Relaxed structures from a DFT study of Al on In's site at the In core of the 30° Shockley partial in InP (F-43m)

They can include metastable forms and reference structures, such as a clean host or a free molecule. Learned potentials proposed many of the starting structures, and made any amorphous part.

The defect in the dipole's cell (AlIn287P288, charge +3, net moment 1 μB), relaxed in r2SCAN:
576
Lattice="22.3452 -20.4671 0.9988 21.172 20.4671 -0.9253 0 0 16.707" pbc="T T T"
P 13.006 9.786 -0.399
In 15.432 10.63 -0.277
In 29.916 10.631 -0.325
P 15.461 13.201 -0.26
P 17.895 6.393 -0.222
P 25.145 6.38 -0.181
In 20.311 7.232 -0.184
In 27.54 7.241 -0.241
P 20.284 9.788 -0.207
P 27.514 9.787 -0.249
In 22.696 10.633 -0.201
P 22.698 13.189 -0.168
In 17.89 14.042 -0.182
In 25.105 14.04 -0.2
P 22.825 2.974 -0.088
In 17.97 3.841 -0.146
In 25.223 3.83 -0.104
P 17.955 16.608 -0.096
P 25.128 16.594 -0.121
In 20.387 17.472 -0.07
In 15.862 0.445 0.042
P 13.524 -0.477 0.143
P 20.551 -0.424 0.056
In 22.953 0.422 0.052
P 18.301 -3.822 0.21
In 20.707 -2.976 0.18
In 13.55 -3.031 0.295
In 27.996 -3 0.26
P 30.522 -7.237 0.404
P 32.961 -3.759 0.39
In 11.178 -6.562 0.484
In 32.94 -6.359 0.497
P 11.228 -4.048 0.494
P 8.743 -7.295 0.626
In 6.348 -3.007 0.736
In 35.404 -3.001 0.803
P 6.388 -0.444 0.87
In 4.056 0.469 0.986
P 42.923 -0.433 1.084
In 40.534 0.439 1.141
P 35.678 -0.42 1.153
P 4.404 3.003 1.239
In 6.86 3.83 1.303
P 6.919 6.387 1.422
In 35.947 3.957 1.495
P 35.976 6.48 1.542
P 9.973 -0.636 1.631
In 9.359 7.196 1.622
In 33.537 0.73 1.661
P 11.893 2.922 1.72
In 31.158 7.26 1.741
P 31.145 9.803 1.748
In 11.793 10.654 1.671
P 33.502 3.218 1.836
In 14.303 3.826 1.85
P 14.244 6.384 1.769
P 28.762 6.41 1.844
P 16.651 9.793 1.822
In 26.307 10.637 1.845
In 28.831 3.868 1.919
P 21.525 6.382 1.912
In 16.667 7.231 1.855
In 23.931 7.233 1.905
P 23.903 9.786 1.886
In 19.073 10.634 1.879
P 19.09 13.196 1.908
P 26.305 13.188 1.875
In 21.507 14.047 1.928
P 19.189 2.981 1.964
P 26.454 2.978 1.991
In 21.597 3.829 1.985
P 21.563 16.606 2.013
In 23.977 17.472 1.992
P 24.202 -0.434 2.14
P 31.392 -0.428 2.135
In 12.243 0.411 2.145
In 19.354 0.432 2.148
In 26.593 0.43 2.125
In 21.943 -16.609 2.234
P 16.954 -0.422 2.192
P 19.523 -17.473 2.274
P 22.006 -14.053 2.327
In 24.426 -13.205 2.338
In 21.999 -6.383 2.345
P 21.937 -3.828 2.273
In 17.105 -2.974 2.303
In 24.348 -2.987 2.288
In 17.221 -13.163 2.384
P 17.205 -10.62 2.42
P 24.446 -10.645 2.373
In 19.617 -9.777 2.373
In 26.868 -9.806 2.422
P 19.587 -7.225 2.359
P 26.861 -7.24 2.395
In 14.754 -6.397 2.447
P 14.711 -3.843 2.409
P 29.25 -3.828 2.38
In 31.674 -2.996 2.44
In 29.282 -6.403 2.474
In 9.962 -3.099 2.476
P 31.725 -10.691 2.569
In 12.375 -9.809 2.564
P 12.358 -7.266 2.608
P 34.159 -7.228 2.611
In 7.535 -6.437 2.717
In 36.591 -6.409 2.817
P 7.56 -3.887 2.774
In 7.821 0.429 2.8
P 36.64 -3.829 2.895
In 39.094 -3.008 2.993
P 2.957 -0.436 3.091
In 0.572 0.441 3.141
P 39.29 -0.443 3.206
In 36.944 0.493 3.263
P 8.134 2.928 3.376
P 37.106 3.029 3.544
In 10.593 3.721 3.748
P 10.584 6.307 3.732
In 34.75 7.254 3.654
Al 32.33 3.961 3.822
P 32.36 6.327 3.798
In 13 7.206 3.84
P 13.005 9.784 3.779
In 29.928 10.657 3.835
In 27.544 7.254 3.934
P 27.525 9.802 3.925
In 15.428 10.635 3.9
P 15.452 13.207 3.916
P 15.529 2.973 3.975
P 30.14 3.072 3.991
In 17.954 3.822 4.035
P 17.887 6.38 3.956
P 25.151 6.386 3.992
In 20.304 7.228 3.993
P 20.285 9.786 3.969
In 22.698 10.639 3.977
P 22.714 13.198 4.007
In 17.882 14.041 3.996
In 25.123 14.057 3.976
P 22.824 2.975 4.08
In 25.217 3.835 4.06
P 17.938 16.606 4.082
P 25.188 16.617 4.053
In 20.366 17.465 4.108
P 20.595 -0.432 4.222
P 27.813 -0.424 4.239
In 15.664 0.429 4.242
In 22.986 0.425 4.216
In 30.159 0.52 4.191
P 23.123 -17.471 4.322
In 25.551 -16.611 4.333
In 18.355 -16.589 4.374
P 25.625 -14.055 4.431
In 20.812 -13.188 4.422
P 23.216 -7.229 4.44
In 18.375 -6.391 4.45
P 18.321 -3.837 4.384
P 25.585 -3.827 4.394
In 20.721 -2.985 4.355
In 28.002 -2.986 4.444
P 13.224 -0.432 4.37
P 18.395 -14.039 4.462
In 28.052 -13.215 4.502
P 28.086 -10.651 4.522
P 20.818 -10.632 4.459
In 15.992 -9.801 4.521
In 23.235 -9.788 4.457
P 15.971 -7.251 4.517
In 25.635 -6.391 4.472
In 13.477 -2.982 4.475
P 13.588 -10.675 4.616
In 30.513 -9.816 4.638
P 30.523 -7.236 4.582
P 32.967 -3.766 4.582
In 11.114 -6.352 4.668
In 32.943 -6.366 4.678
P 11.059 -3.765 4.686
P 8.737 -7.262 4.796
In 6.434 -2.999 4.903
In 35.412 -3.001 4.987
P 6.728 -0.439 4.993
In 4.284 0.429 5.127
P 35.678 -0.42 5.329
P 42.853 -0.439 5.266
In 40.475 0.445 5.324
P 4.44 2.982 5.404
In 6.883 3.813 5.461
In 35.95 3.952 5.643
P 6.93 6.377 5.585
P 35.976 6.478 5.732
In 33.523 0.724 5.816
P 33.493 3.22 5.767
In 9.363 7.196 5.79
In 11.793 10.655 5.849
P 11.843 2.888 5.928
In 31.154 7.261 5.877
P 31.142 9.804 5.898
In 14.275 3.795 6.038
P 14.231 6.36 5.95
P 28.759 6.411 6.017
In 16.656 7.218 6.03
P 16.648 9.783 5.994
In 26.305 10.631 6.02
P 19.195 2.98 6.136
P 26.443 2.977 6.146
In 28.818 3.87 6.061
P 21.527 6.381 6.086
In 23.932 7.23 6.078
P 23.901 9.783 6.062
In 19.07 10.629 6.053
P 19.092 13.191 6.079
P 26.299 13.181 6.056
In 21.509 14.046 6.099
In 23.983 17.48 6.149
In 21.602 3.828 6.157
P 21.569 16.607 6.177
P 16.974 -0.432 6.288
P 24.183 -0.437 6.324
P 31.384 -0.427 6.312
In 19.367 0.431 6.28
In 26.569 0.429 6.309
In 21.929 -16.605 6.416
P 19.507 -17.471 6.455
P 21.999 -14.051 6.505
In 24.418 -13.196 6.516
P 24.443 -10.639 6.549
P 19.584 -7.226 6.543
In 21.997 -6.386 6.525
P 14.712 -3.853 6.534
P 21.934 -3.83 6.457
In 17.103 -2.982 6.458
In 24.343 -2.99 6.467
In 17.219 -13.163 6.564
P 17.204 -10.619 6.606
In 19.616 -9.778 6.553
In 26.866 -9.803 6.602
P 26.861 -7.238 6.572
In 14.759 -6.405 6.602
P 29.249 -3.827 6.561
In 31.674 -2.996 6.629
In 12.106 0.404 6.566
P 31.726 -10.692 6.743
In 12.374 -9.816 6.694
P 12.361 -7.274 6.694
In 29.282 -6.402 6.653
P 34.159 -7.229 6.792
In 7.529 -6.451 6.904
In 9.927 -3.099 6.915
In 36.589 -6.404 6.999
P 7.529 -3.906 6.994
P 36.634 -3.825 7.085
In 39.086 -3.003 7.175
P 2.987 -0.424 7.178
In 7.679 0.446 7.226
In 0.593 0.441 7.255
P 39.258 -0.438 7.4
In 36.897 0.487 7.492
P 8.089 2.964 7.578
P 9.931 -0.627 7.74
P 37.067 3.028 7.718
In 34.772 7.32 7.838
In 10.561 3.74 7.944
P 10.574 6.32 7.911
In 32.329 3.958 7.972
P 32.364 6.485 7.975
In 12.996 7.208 8.017
P 13.006 9.785 7.955
In 29.916 10.629 8
P 15.559 2.978 8.148
P 17.895 6.393 8.13
In 27.539 7.239 8.115
P 20.284 9.787 8.146
P 27.515 9.786 8.101
In 15.431 10.63 8.073
P 15.462 13.201 8.086
P 29.995 3.012 8.168
In 17.971 3.84 8.206
In 25.22 3.829 8.233
P 25.145 6.379 8.168
In 20.312 7.232 8.169
In 22.696 10.633 8.153
P 22.698 13.189 8.184
In 17.89 14.041 8.168
In 25.105 14.04 8.153
P 17.958 16.605 8.249
P 25.128 16.594 8.231
P 22.822 2.972 8.256
In 20.388 17.472 8.279
P 20.549 -0.425 8.404
P 27.781 -0.448 8.409
In 15.863 0.445 8.395
In 22.951 0.421 8.395
In 30.134 0.481 8.37
P 23.132 -17.473 8.487
In 25.561 -16.614 8.492
In 20.706 -2.977 8.531
P 13.525 -0.477 8.496
In 18.324 -16.597 8.551
P 25.628 -14.057 8.596
P 18.39 -14.046 8.64
In 20.806 -13.194 8.601
P 20.816 -10.64 8.636
In 23.232 -9.795 8.637
P 23.213 -7.238 8.617
In 18.368 -6.377 8.629
In 25.629 -6.401 8.649
P 18.3 -3.823 8.562
P 25.573 -3.841 8.57
In 13.55 -3.031 8.646
In 27.985 -3.002 8.623
In 28.059 -13.228 8.669
P 28.087 -10.66 8.696
In 15.992 -9.773 8.7
P 15.959 -7.223 8.698
P 13.578 -10.605 8.796
In 30.513 -9.821 8.813
P 30.522 -7.24 8.759
In 11.178 -6.562 8.834
P 11.228 -4.049 8.846
P 32.97 -3.765 8.765
In 32.942 -6.362 8.857
P 8.743 -7.296 8.966
In 6.347 -3.007 9.088
In 35.414 -2.968 9.178
P 6.387 -0.445 9.221
In 4.055 0.469 9.336
P 42.925 -0.432 9.425
P 35.624 -0.405 9.548
In 40.536 0.438 9.475
P 4.402 3.002 9.592
In 6.858 3.829 9.657
P 6.918 6.386 9.776
In 35.952 3.935 9.851
P 35.978 6.468 9.902
P 9.973 -0.636 9.984
In 9.358 7.194 9.975
In 11.793 10.651 10.026
P 11.894 2.922 10.074
P 33.537 3.163 10.063
P 14.245 6.383 10.123
In 31.137 7.309 10.072
P 31.135 9.843 10.087
In 14.305 3.825 10.204
P 28.76 6.404 10.198
In 16.668 7.23 10.208
P 16.652 9.792 10.173
P 23.905 9.784 10.239
In 19.073 10.634 10.232
In 26.31 10.636 10.198
P 26.306 13.188 10.227
P 19.192 2.981 10.316
P 26.423 2.972 10.335
In 21.602 3.828 10.335
In 28.798 3.857 10.274
P 21.527 6.381 10.265
In 23.933 7.23 10.258
P 19.09 13.195 10.26
In 21.507 14.047 10.281
In 23.977 17.472 10.344
P 21.562 16.606 10.364
P 31.304 -0.455 10.476
P 16.957 -0.42 10.545
P 24.174 -0.442 10.492
In 12.244 0.411 10.498
In 19.357 0.433 10.5
In 26.558 0.423 10.479
In 33.535 0.686 10.5
P 19.511 -17.475 10.619
In 21.932 -16.612 10.584
P 21.928 -3.833 10.626
In 24.337 -2.994 10.641
P 22.002 -14.057 10.679
In 17.217 -13.166 10.741
In 24.423 -13.209 10.691
P 24.442 -10.65 10.726
In 19.617 -9.78 10.726
P 19.584 -7.228 10.712
P 26.853 -7.25 10.749
In 21.995 -6.387 10.698
P 29.232 -3.845 10.737
In 17.106 -2.972 10.656
P 17.205 -10.621 10.774
In 26.864 -9.813 10.775
In 14.756 -6.391 10.8
In 29.273 -6.414 10.828
P 14.713 -3.838 10.762
In 9.962 -3.1 10.828
In 31.651 -2.998 10.797
P 31.724 -10.694 10.923
In 12.377 -9.798 10.918
P 12.359 -7.255 10.96
P 34.162 -7.233 10.967
In 7.537 -6.441 11.064
P 7.56 -3.89 11.125
In 36.596 -6.418 11.168
P 36.659 -3.846 11.244
In 7.819 0.428 11.154
In 39.108 -3.015 11.345
P 2.958 -0.436 11.441
In 0.573 0.441 11.487
P 39.351 -0.458 11.554
In 36.995 0.427 11.61
P 8.133 2.927 11.73
P 37.106 2.988 11.896
In 34.78 7.299 12.008
In 10.592 3.72 12.101
P 10.583 6.305 12.086
P 13.005 9.781 12.133
In 32.34 4.012 12.178
P 32.353 6.526 12.157
In 13 7.204 12.194
In 29.924 10.667 12.19
P 15.532 2.975 12.329
P 17.889 6.381 12.309
P 25.153 6.385 12.347
In 20.306 7.227 12.347
In 27.547 7.253 12.29
P 20.286 9.786 12.322
P 27.526 9.802 12.279
In 15.43 10.629 12.253
In 22.7 10.638 12.33
P 15.456 13.199 12.268
In 25.125 14.057 12.329
P 22.821 2.974 12.437
P 30.02 2.988 12.35
In 17.958 3.823 12.389
In 25.213 3.833 12.418
P 22.714 13.198 12.36
In 17.884 14.036 12.351
P 17.944 16.599 12.439
P 25.187 16.617 12.407
In 20.37 17.463 12.462
P 27.74 -0.457 12.597
P 20.592 -0.431 12.579
In 15.667 0.43 12.595
In 22.982 0.425 12.576
In 30.095 0.431 12.559
P 23.117 -17.471 12.672
In 18.339 -16.601 12.726
In 25.546 -16.613 12.685
P 18.322 -3.831 12.738
P 25.563 -3.847 12.748
In 20.722 -2.982 12.71
P 13.227 -0.43 12.724
P 25.624 -14.056 12.784
P 18.394 -14.048 12.814
In 20.808 -13.194 12.775
P 20.814 -10.639 12.813
In 23.23 -9.796 12.811
P 23.207 -7.239 12.794
In 18.382 -6.383 12.804
In 25.624 -6.406 12.826
In 13.478 -2.979 12.829
In 27.975 -3.008 12.798
In 28.051 -13.217 12.855
P 28.085 -10.652 12.875
In 16.008 -9.78 12.874
P 15.978 -7.234 12.87
P 30.525 -7.237 12.934
P 32.98 -3.759 12.927
P 13.605 -10.637 12.97
In 30.513 -9.816 12.991
In 32.944 -6.357 13.028
In 11.115 -6.347 13.022
P 11.059 -3.76 13.04
P 8.736 -7.253 13.15
In 6.435 -3.003 13.257
In 35.44 -3.009 13.332
P 6.726 -0.442 13.347
In 4.281 0.427 13.481
P 42.876 -0.442 13.622
P 35.786 -0.462 13.7
In 40.503 0.443 13.678
In 33.553 0.681 13.684
P 4.438 2.981 13.757
In 6.881 3.813 13.814
P 6.929 6.376 13.939
In 35.971 3.936 13.998
P 35.984 6.468 14.079
In 9.362 7.196 14.144
P 33.568 3.141 14.238
In 11.793 10.655 14.201
P 11.843 2.888 14.281
P 14.231 6.36 14.304
In 31.136 7.311 14.263
P 16.648 9.782 14.35
P 31.135 9.845 14.271
In 14.276 3.794 14.392
In 28.8 3.858 14.422
P 21.528 6.382 14.441
P 28.759 6.405 14.374
In 16.657 7.218 14.384
In 23.934 7.229 14.433
P 23.903 9.782 14.416
In 19.07 10.628 14.408
In 26.308 10.632 14.375
P 19.092 13.19 14.436
P 26.299 13.182 14.411
P 19.198 2.982 14.493
P 26.425 2.973 14.515
In 21.606 3.829 14.516
In 21.51 14.046 14.453
P 21.569 16.606 14.534
In 23.983 17.48 14.504
P 16.975 -0.429 14.643
P 31.453 -0.4 14.625
In 19.369 0.433 14.638
P 24.174 -0.44 14.689
In 26.559 0.424 14.678
P 19.505 -17.471 14.81
In 21.926 -16.606 14.77
P 21.93 -3.832 14.813
In 17.105 -2.979 14.813
In 24.339 -2.993 14.823
P 22 -14.051 14.858
In 17.222 -13.164 14.914
In 24.418 -13.197 14.87
P 24.444 -10.64 14.903
In 19.619 -9.778 14.907
P 19.585 -7.226 14.897
P 26.862 -7.24 14.925
In 21.996 -6.387 14.88
P 14.713 -3.847 14.889
P 29.253 -3.828 14.905
In 31.669 -2.956 14.949
In 12.106 0.404 14.919
P 17.207 -10.619 14.959
In 12.377 -9.803 15.049
In 26.867 -9.804 14.955
P 12.362 -7.263 15.049
In 14.761 -6.398 14.957
In 29.283 -6.4 15.002
P 31.726 -10.692 15.097
P 34.16 -7.229 15.142
In 7.531 -6.454 15.264
P 7.53 -3.908 15.35
In 9.927 -3.098 15.27
In 36.594 -6.417 15.352
P 36.649 -3.843 15.436
In 39.095 -3.005 15.53
P 2.988 -0.425 15.537
In 0.595 0.441 15.619
In 7.678 0.444 15.58
P 39.301 -0.443 15.758
In 36.949 0.493 15.809
P 8.088 2.964 15.931
P 9.931 -0.626 16.094
P 37.082 3.029 16.09
In 34.776 7.321 16.175
In 10.56 3.74 16.297
P 10.574 6.32 16.264
P 32.371 6.479 16.327
In 32.348 3.95 16.352
In 12.996 7.209 16.37
P 15.559 2.978 16.503
P 30.01 3.011 16.523
In 30.18 0.476 16.68
P 23.133 -17.472 16.841
In 25.562 -16.614 16.845
P 27.82 -0.444 16.762
In 18.336 -16.594 16.915
P 25.581 -3.837 16.924
P 25.629 -14.057 16.95
P 18.395 -14.044 16.993
In 20.811 -13.192 16.955
In 28.06 -13.227 17.023
P 28.088 -10.659 17.05
P 20.819 -10.637 16.991
In 23.235 -9.792 16.991
P 23.217 -7.234 16.971
In 18.369 -6.376 16.982
In 25.633 -6.397 17.001
P 13.579 -10.605 17.146
In 15.993 -9.773 17.05
P 15.96 -7.223 17.051
In 30.513 -9.819 17.167
